According to r²SCAN, TaMn<sub>2</sub> Laves phase has a lattice constant a of 4.972 Å and a lattice constant c of 7.988 Å. In experiments on TaMn2 (P63/mmc), a = 4.86, c = 7.94 Å (MgZn2 type (C14)).
According to GGA-PBEsol, IrSn<sub>2</sub> in No. 225 has a lattice constant a of 6.347 Å. In the lab, it shows a = 6.338 Å (fluorite type).
At the vdW-DF-cx level, famatinite-type Cu<sub>3</sub>SbSe<sub>4</sub> shows a lattice constant a of 5.659 Å and a lattice constant c of 11.249 Å. Measurements on it find a = 5.654, c = 11.256 Å (tetragonal).
According to revTPSS, millerite (nickel sulphide) has a lattice constant a of 9.473 Å and a lattice constant c of 3.107 Å. When it is measured, a = 9.616, c = 3.152 Å (millerite).
According to RPBE, hcp elemental gadolinium has a lattice constant a of 3.707 Å and a lattice constant c of 5.946 Å. Experimentally, it has a = 3.634, c = 5.781 Å (α, hP2, 298 K).
According to HSE06, dolomite CaMg(CO3)2 in R-3 has a lattice constant a of 4.807 Å and a lattice constant c of 16.096 Å. Experiment gives CaMg(CO3)2 (R-3) a = 4.8, c = 16 Å (dolomite).
According to rev-vdW-DF2, B2 LuPd has a lattice constant a of 3.415 Å. As measured, it has a = 3.415 Å (CsCl type).
At the r²SCAN level, trigonal antimony(III) iodide shows a lattice constant a of 7.564 Å and a lattice constant c of 21.500 Å. Measurements on it find a = 7.47 Å (hR8).